DFT results

VSi2 in P6222, C40 structure, in tension along [2-1-10], other stresses relaxed; r2SCAN meta-GGA (remark: run without spin, though a magnetic state lies lower at the highest stress); relative change in volume ΔV/V_0 under 15% tensile strain: 11.6 %; relative change in volume ΔV/V_0 under 17.5% tensile strain: 13.4 %; relative change in volume ΔV/V_0 under 20% tensile strain: 15.1 %; relative change in volume ΔV/V_0 under 22.5% tensile strain: 16.8 %
FeAl in Pm-3m, no. 221, in tension along [111], other stresses relaxed; r2SCAN meta-GGA (remark: a lower, probably false magnetic state was set aside; run without spin, though a magnetic state lies lower at the highest stress; past the first instability in r2SCAN); relative change in volume ΔV/V_0 under 32.5% tensile strain: 16.9 %